Simulation summary

With r²SCAN+SOC, we obtain for HfGe₂ (No. 180) an electronic density of states near the Fermi level (within about 0.2 eV) of 0.343 states/eV per atom.
With MS0, we obtain for Hf₃SnC (No. 221) an electronic density of states near the Fermi level (within about 0.2 eV) of 0.695 states/eV per atom.
With WC, we obtain for α-Ti (P63/mmc) (+1.8% shear strain between [0001] and [11-20]) an electronic density of states near the Fermi level (within about 0.2 eV) of 1.178 states/eV per atom and a mean magnitude of the group velocity on the Fermi surface of 2.588 10⁵ m/s.
Calculations on RhPtGe (No. 216) with PBEsol yield an electronic density of states near the Fermi level (within about 0.2 eV) of 0.355 states/eV per atom, a mean magnitude of the group velocity on the Fermi surface of 8.204 10⁵ m/s, a GH of 68.63 GPa, a polycrystalline Young's modulus (Hill) of 185.7 GPa, an elastic modulus C11 of 344.8 GPa and an elastic modulus C12 of 143.4 GPa.
Calculations on Zr₂ZnAl (No. 47) with SCAN yield an electronic density of states near the Fermi level (within about 0.2 eV) of 0.620 states/eV per atom and a mean magnitude of the group velocity on the Fermi surface of 3.863 10⁵ m/s.
Calculations on Y3Ga (P4/mmm) with PBEsol yield an electronic density of states near the Fermi level (within about 0.2 eV) of 1.096 states/eV per atom, a mean magnitude of the group velocity on the Fermi surface of 2.569 10⁵ m/s, an intraband plasma frequency ωp (isotropic average) of 3.415 eV, an intraband plasma energy for polarisation parallel to the basal plane of 3.323 eV, an intraband plasma frequency ωp (E ∥ c) of 3.591 eV and a product of resistivity and electron mean free path, averaged over directions of 14.00 10⁻¹⁶ Ω m².
With HLE17, we obtain for V6GeSi (Pm-3) an electronic density of states near the Fermi level (within about 0.2 eV) of 1.571 states/eV per atom.
With HSE06, we obtain for Ru₂CuAl₃ (No. 123) an electronic density of states near the Fermi level (within about 0.2 eV) of 0.211 states/eV per atom, a GH of 109.8 GPa, a polycrystalline Young's modulus (Hill) of 273.6 GPa, an elastic modulus C11 of 321.2 GPa, an elastic modulus C12 of 131.3 GPa and an elastic modulus C13 of 96.64 GPa.